Simulation summary

amorphous InGaZnO4 (cooled at 3 K/ps), Zn atom (neighbours O at 1.95, 2.01, 2.06, 2.09 and 2.13 Å; nearest metal Ga at 2.97 Å; 4.4 Å from the defect) at interstitial H (charge 0; as H on metal; nearest metals Zn at 1.7 Å, Ga at 2.1 Å, Zn at 2.8 Å, Ga at 3.2 Å and In at 3.4 Å) | DFT (r2SCAN) (remark: a learned potential made the glass; the isotropic part lacks core polarization; this form is never the stable one in HSE06) | isotropic ⁶⁷Zn hyperfine coupling constant: -1.5 MHz | principal ⁶⁷Zn hyperfine coupling constant of smallest magnitude: 0.6 MHz | principal ⁶⁷Zn HFCC (middle in magnitude): -2.3 MHz | zinc-67 principal hyperfine parameter A of largest magnitude: -2.7 MHz
amorphous In-Zn-O with In:Zn = 1:3, Zn atom (neighbours O at 1.90, 1.97 and 1.99 Å; H at 1.70 Å; nearest metal Zn at 2.85 Å; 1.7 Å from the defect) at interstitial H (charge 0; as H on metal; nearest metals Zn at 1.6 Å, Zn at 1.7 Å, Zn at 2.8 Å, In at 2.9 Å and Zn at 3.4 Å) | DFT (r2SCAN) (remark: a learned potential made the glass; the structure isn't a minimum in HSE06; the isotropic part lacks core polarization; this form is never the stable one in HSE06) | isotropic ⁶⁷Zn hyperfine coupling constant: -17.3 MHz | principal ⁶⁷Zn hyperfine coupling constant of smallest magnitude: -7.6 MHz | principal ⁶⁷Zn HFCC (middle in magnitude): -17.8 MHz | zinc-67 principal hyperfine parameter A of largest magnitude: -26.4 MHz
amorphous Ga-Zn-O with Ga:Zn = 1:5, Zn atom (neighbours O at 1.91, 1.98 and 2.00 Å; nearest metal Zn at 2.84 Å; 2.47 Å from the defect) at an O vacancy (charge +1; the missing O was bonded to 4 Zn; nearest metals Zn at 1.8 Å, Zn at 2.1 Å, Zn at 2.3 Å, Zn at 2.5 Å and Zn at 3.4 Å) | DFT (r2SCAN) (remark: not checked against measurements; a learned potential made the glass; the isotropic part lacks core polarization; this form is never the stable one in HSE06) | isotropic ⁶⁷Zn hyperfine coupling constant: 72.1 MHz | principal ⁶⁷Zn hyperfine coupling constant of smallest magnitude: 65.1 MHz | principal ⁶⁷Zn HFCC (middle in magnitude): 68.1 MHz | zinc-67 principal hyperfine parameter A of largest magnitude: 83.2 MHz
amorphous In-Ga-Zn oxide (In:Ga:Zn = 1:1:4), Zn atom (neighbours O at 1.88, 1.98, 2.00 and 2.01 Å; nearest metal Ga at 2.92 Å; 2.54 Å from the defect) at an O vacancy holding two H (charge +1; as two H on metals; the missing O was bonded to 1 In and 3 Zn; nearest metals Zn at 1.8 Å, Zn at 1.9 Å, Zn at 2.1 Å, In at 2.6 Å and Ga at 3.2 Å) | DFT (r2SCAN) (remark: a learned potential made the glass; the isotropic part lacks core polarization; this form is never the stable one in HSE06) | isotropic ⁶⁷Zn hyperfine coupling constant: -6.0 MHz | principal ⁶⁷Zn hyperfine coupling constant of smallest magnitude: -5.7 MHz | principal ⁶⁷Zn HFCC (middle in magnitude): -6.1 MHz | zinc-67 principal hyperfine parameter A of largest magnitude: -6.3 MHz
amorphous InGaZnO_x (In/Ga/Zn molar ratio 1/3/6), Zn atom (neighbours O at 1.93, 1.98, 2.02 and 2.19 Å; H at 1.80 Å; nearest metal Zn at 2.85 Å; 1.8 Å from the defect) at interstitial H (charge 0; as H on metal; nearest metals Zn at 1.8 Å, Zn at 1.8 Å, Ga at 2.4 Å, Ga at 2.7 Å and Zn at 3.0 Å) | LAK on r2SCAN geometries (remark: a learned potential made the glass; the structure isn't a minimum in HSE06; the isotropic part lacks core polarization; this form is never the stable one in HSE06) | isotropic ⁶⁷Zn hyperfine coupling constant: -33.3 MHz | principal ⁶⁷Zn hyperfine coupling constant of smallest magnitude: -19.8 MHz | principal ⁶⁷Zn HFCC (middle in magnitude): -37.2 MHz | zinc-67 principal hyperfine parameter A of largest magnitude: -43.1 MHz
amorphous Ga-Zn oxide (Ga:Zn = 1:2), Zn atom (neighbours O at 1.87, 1.93 and 1.94 Å; nearest metal Ga at 2.79 Å; 1.6 Å from the defect) at an O vacancy (charge +1; the missing O was bonded to 1 Ga and 2 Zn; nearest metals Zn at 1.6 Å, Ga at 1.8 Å, Zn at 2.4 Å, Ga at 3.2 Å and Zn at 3.4 Å) | DFT (r2SCAN) (remark: not checked against measurements; a learned potential made the glass; the isotropic part lacks core polarization; this form is never the stable one in HSE06) | isotropic ⁶⁷Zn hyperfine coupling constant: 94.0 MHz | principal ⁶⁷Zn hyperfine coupling constant of smallest magnitude: 82.0 MHz | principal ⁶⁷Zn HFCC (middle in magnitude): 86.0 MHz | zinc-67 principal hyperfine parameter A of largest magnitude: 114 MHz
amorphous Ga-Zn oxide (Ga:Zn = 1:1), Zn atom (neighbours O at 1.94, 1.97, 1.97 and 2.04 Å; nearest metal Zn at 2.97 Å; 2.79 Å from the defect) at interstitial H (charge 0; as H on metal; nearest metals Zn at 1.8 Å, Zn at 1.9 Å, Zn at 2.2 Å, Zn at 2.6 Å and Zn at 2.8 Å) | HSE06 on r2SCAN geometries (remark: a learned potential made the glass; the structure isn't a minimum in HSE06; the isotropic part lacks core polarization; this form is never the stable one in HSE06) | isotropic ⁶⁷Zn hyperfine coupling constant: -5.5 MHz | principal ⁶⁷Zn hyperfine coupling constant of smallest magnitude: -5.2 MHz | principal ⁶⁷Zn HFCC (middle in magnitude): -5.5 MHz | zinc-67 principal hyperfine parameter A of largest magnitude: -5.8 MHz